DFT results

Task: estimate the B3LYP-D4/C-PCM result for the third transition state in the aqueous oxidation of the In-P bond of In(OH)2(H2O)-PH2 (a cluster model of InP) by H2O2 (no further explicit waters, etchant at 1 mol/L, multistep oxidation; at this point: P-O forms, In-P breaks, O-O breaks and H transfer).
Answer: internuclear distance of the scissile In–P bond to the leaving group 2.996 Å and magnitude of the imaginary vibrational frequency 575 cm^-1